Simulation summary

DD-PBE0 on HSE06 geometries run on h-BN (space group P6₃/mmc, #194), Be_B-C_B pair, at the measured lattice, charge -1, spin 1/2, about Cs symmetry, nucleus: Be with 3 N at 1.55 to 1.56 Å, part of the defect, 2.53 Å from the atom with the most spin finished: A_iso(⁹Be) = -0.15 MHz, ⁹Be anisotropic hyperfine parameter b (A∥ = a + 2b) = -0.23 MHz, ⁹Be nuclear quadrupolar coupling constant C_Q = 2.38 MHz, atomic spin population (Voronoi partitioning) = 0.012 electrons
r2SCAN+rVV10 run on a-Si:H with C_H = 10 at.% (simulation cell: H₁₂Si₁₀₈), reaction Si-H + H2S → Si-SH + H2 of one molecule with one Si-H bond, d(Si–H) = 1.5 Å, site selected for a low-lying TS, Si attacked (1 H + 3 Si), H leaving (bonded to 1 Si) (remark: a learned potential made the glass; some cells of the glass have a lower form) finished: ΔE_ZPE for the reaction of the free gas with the empty glass, with the by-product removed to the gas phase = -0.09 eV
DD-PBE0 on HSE06 geometries run on ferroelectric orthorhombic HfO₂, Al_Hf-Ta_Hf pair, charge +1, spin 1/2, about C1 symmetry, nucleus: Hf with 7 O at 2.04 to 2.26 Å, 3.68 Å from the atom with the most spin (remark: the electron may be partly the host's own; the isotropic part lacks core polarization) finished: A_iso(¹⁷⁷Hf) = -5.67 MHz, dipolar ¹⁷⁷Hf hyperfine coupling constant T (A∥ = a_iso + 2T) = 0.18 MHz
r2SCAN+rVV10 run on isolated Nb adatom on Mo(211) (remark: the slab's magnetism may be an artefact) finished: d_min(adatom–Mo) at the saddle point of the lowest-energy hopping path = 2.41 Å, perpendicular height at the transition state for the most favourable hop, referenced to the clean surface's highest atom = 1.12 Å, q_Bader at the saddle point of the easiest hop = 0.32 e, magnitude of the Hirshfeld atomic spin population N↑ − N↓ of the adatom at the easiest hop's saddle point = 0.07 μB
B3LYP-D4/C-PCM with no outer waters run on [Ag(SO₄)(OH)]2− in water, linear, singlet, ligand bound by 1 sulfuryl O; ligand, in any protonation state: sulfate finished: harmonic wavenumber of the highest-frequency mode = 3798 cm⁻¹
r2SCAN run on Ga_Hf near the a-HfO₂/a-InGaZnO₄ interface, 1.7 Å into the amorphous HfO2 from interface 2, at a site bonded to 6 O, Fermi level at the VBM of amorphous InGaZnO4, against α-Ga and hcp Hf (remark: one site in one model; not checked against measurements) finished: formation energy, charge state +1 = 5.95 eV, formation energy, charge state 0 = 6.96 eV, formation energy, charge state -1 = 7.78 eV
LAK + Landauer transport run on Ag-doped Σ5 (310)[001] symmetric tilt grain boundary in bcc W, W-site substitution, solute areal density 1.26 nm⁻² (remark: the same calculation in r2SCAN missed its lab check on pure metals' clean boundaries; may not be converged) finished: Δγ_GB (specific resistance change from the clean GB) = 0.35 fΩ m², specific resistance (resistance × area) = 1.64 fΩ m², mean electron reflection probability = 55.6 %, Landauer conductance per unit area = 0.3394 ×10¹⁵ S/m²
r2SCAN run on gallium phosphide (GaP), Si_Ga-V_Ga pair, lowest-energy configuration for each charge state (remark: not checked against measurements) finished: relaxation volume at charge -2, Fermi level at the top of the valence band = -16.4 Å^3, relaxation volume in charge state -2 with the Fermi level at the conduction band minimum = -10.3 Å^3, lowest (most negative or least positive) strain derivative of the formation energy among defect orientations, (001) biaxial tension, charge state -2, Fermi level at the valence band maximum = 88 meV/%, biaxial strain coefficient of the defect formation energy ((001) plane, tensile positive), highest value over all orientations, charge state -2, Fermi energy at the valence-band edge = 111 meV/%, dE_f/dε for uniaxial stress ∥ [110] (ε > 0 in tension, q = -2, E_F = E_VBM, min. over orientations) = 38 meV/%, strain coefficient of the formation energy (tension positive) for uniaxial loading along [110] with free lateral relaxation, most positive over orientations, charge -2, Fermi level at E_V = 55 meV/%
PBE0-D3(BJ) on r2SCAN+rVV10 geometries run on amorphous ZrSiO4, one H2 molecule, at one cell's lowest site, centred 2.52 Å from the nearest atom of the undisturbed glass, closest contact H to O 2.34 Å (remark: not checked against measurements; a learned potential made the glass) finished: gas insertion energy E_ins (w.r.t. the free gas, negative for binding) = -0.11 eV
r2SCAN on r2SCAN+rVV10 geometries run on Ge(100)-(2×1), with one OH and one H on each dimer, and every OH on the same side of the row, O atom (bonded to 2 Ge of the surface) of reacted N2O (split into N2 (with no bond to the surface) and O (on Ge)), coverage 0.78 per nm² (remark: other products may be lower) finished: atoms-in-molecules (AIM) charge on O in the ground state = -1.24 e, Bader charge on O in the core-hole state, including the charge of the hole = -0.77 e, gain in QTAIM electron population of the adsorbate due to the core hole (exaggerates the charge transfer) = 0.52
DD-PBE0 run on H_i defect in amorphous In-Ti oxide, cation ratio In:Ti = 5:1, E_F at CBM, ½H₂ as reference state, 155-atom structure no. 1 (remark: a learned potential made the glass; not checked against measurements; includes a lasting rearrangement of the glass) finished: formation energy of a hydroxyl with two nearby trapped electrons at the most stable site in charge state -1 = -0.73 eV
r2SCAN+rVV10 run on antipolar orthorhombic (Pbca) ZrO2 with Ba on 6.25% of the cation sites and compensating vacancies on 3.12% of the O sites, clamped to the polar phase's (001) plane at -2% biaxial strain, in its own lowest orientation, one quasi-random Zr30Ba2O62 cell finished: crystal volume per cation-sublattice site = 34.30 Å^3, mean biaxial stress (tension positive) = -0.2 GPa
r2SCAN+rVV10 run on wurtzite-type GaN with zinc substituted on 12.5% and tungsten on 4.17% of the cation sites, 0 GPa, one Ga₄₀Zn₆W₂N₄₈ quasirandom supercell, spatially uniform +P to −P switching through P6_3/mmc (remark: not checked against measurements) finished: ferroelectric switching barrier = 368.7 meV per formula unit, energy difference between the reversed and initial states at fixed dopant positions = 4.5 meV per formula unit, P_sp (half the switching charge along c) = 131.8 μC/cm2
rev-vdW-DF2 run on pristine MgO(100), ordered monolayer of the amine C18H39N (R-NH2 → RNH2*, R = octadecyl), areal density 3.79 nm⁻², 1-molecule supercell finished: number of gauche dihedrals in the tail chains = 0 per cell, average number of molecule–surface bonds = 1 per molecule, N(molecule)–Mg(surface) bond length = 2.28 Å
r2SCAN+rVV10//rev-vdW-DF2 run on CH₂* on p-cymene-precovered Ru(0001) (0.6 cymene/nm²), 1.59 nm² cell, cymene: p-cymene (remark: the same calculation in rev-vdW-DF2 missed its lab check on clean surfaces) finished: ΔE_form (ref. CH₄(g) and H₂(g)) = 0.45 eV
DD-PBE0 on HSE06 geometries run on hexagonal La2O3 (space group P-3m1), N on O's site next to Y on La's site, charge 0, spin 1/2, on the O site with 6 La at a mean 2.73 Å, about Cs symmetry finished: N↑ − N↓ summed over all La atoms = 0.04 electrons, N↑ − N↓ summed over all N atoms = 0.89 electrons, N↑ − N↓ summed over all O atoms = 0.07 electrons, N↑ − N↓ summed over all Y atoms = 0.00 electrons
HSE06 run on Nb on Hf's site in a stack of monoclinic HfO2(010) between TiN(001) electrodes with 7.5 more O per nm², 3.0 Å from the electrode's outer plane at interface 1, at a site bonded to 7 O, 9.4×10¹³ per cm² (remark: one site in one model) finished: number of electrons the electrode gains from the defect, from Bader analysis = 0.38, Bader charge on Nb = 2.90 e
r2SCAN run on amorphous In-Zn mixed oxide with a molar In-to-Zn ratio of 1:5, Zn atom (bonded to 4 O at 1.96 to 2.04 Å) (the lower in coupling of 2 such), quenched, defect-free, sample ID 6 (remark: such values missed their lab check; a learned potential made the glass; the sign means little, as η is near 1) finished: ⁶⁷Zn quadrupole coupling constant (C_Q) = 14.7 MHz, η_Q = 0.90
HSE06 on r2SCAN geometries run on amorphous Ga-Zn mixed oxide with a molar Ga-to-Zn ratio of 2:1, O vacancy holding one H (charge 0; as H on metal; the missing O was bonded to 2 Ga and 1 Zn; nearest metals Ga at 1.8 Å, Ga at 1.8 Å, Zn at 2.2 Å, Ga at 3.0 Å and Zn at 3.1 Å) (remark: not checked against measurements; a learned potential made the glass; this form is never the stable one in HSE06) finished: standard deviation of the full EPR spectrum due to In, Ga and H hyperfine splittings = 168.0 mT, overall ESR hyperfine broadening from In, Ga and H nuclei (standard deviation σ, single dominant nucleus excluded) = 2.6 mT, spin participation ratio (as a fraction of a cell of about 170 atoms) = 0.019
rev-vdW-DF2 run on the reaction HCOOH* → COOH* + H* on Rh(111) precovered with 1.3 hfac per nm², 1.57 nm² cell, hfac: hexafluoroacetylacetonate (remark: this method missed its lab check on clean surfaces' barriers; any barrier to entering the layer is left out) finished: E_TS relative to the gas-phase reactant = -0.42 eV
r2SCAN run on amorphous In-Ga-Zn-O (In:Ga:Zn = 1:2:1), Ga atom (bonded to 5 O; 3.74 Å from the defect) at interstitial H (charge -1; as H on metal; nearest metals Ga at 1.6 Å, Ga at 2.7 Å, Zn at 2.7 Å, Zn at 3.0 Å and Zn at 3.3 Å) (remark: such values missed their lab check; a learned potential made the glass; usually not the lowest form at this charge) finished: ⁷¹Ga QCC (C_Q) = 17.4 MHz, η_Q = 0.41
r2SCAN run on Mg at the coincidence interface of Ir(111) with bcc Ta(110), one solute atom per 0.77 nm², matched at 6:5 surface cells, rotated by 19.5°, Ta strained by 0.8% and -1.3% (remark: this method missed its lab check; an idealized interface, with no sites tried inside the Ta; the conductor would break within itself first) finished: free-surface minus interface segregation energy per solute atom (Rice-Wang, negative = embrittling), with the solute on the Ta fracture surface = 0.51 eV, Δ(2γ_int), solute on the Ta fracture surface = 0.11 J/m^2
r2SCAN run on a-In₂O₃, O atom (bonded to 4 In; 2.70 Å from the defect) at an O vacancy holding one H (charge +1; as H on metal; the missing O was bonded to 4 In; nearest metals In at 1.9 Å, In at 2.2 Å, In at 2.2 Å, In at 2.7 Å and In at 3.4 Å) (remark: not checked against measurements; a learned potential made the glass; without the cell's charged background, about 0.2 eV higher per unit of positive charge; with the core hole its sign may differ) finished: O 1s BE shift (initial state only) vs. mean O BE of the defect-free film = 0.53 eV, initial-state ΔBE(O 1s) vs. the same atom without the defect = 0.23 eV
HSE06-D3(BJ)//r2SCAN+rVV10 run on diamond(100)-(2×1), with one H on each dimer atom, etch step (*C)2(*CH)CH → the surface without it + CH2(g) (CH2 leaving, with its neighbour's H), 1.01 nm² cell (remark: r2SCAN+rVV10 missed its lab check on desorption; for the first to leave a perfect terrace; its electronic state is in doubt; other bonds change too) finished: reaction energy including product desorption = 11.18 eV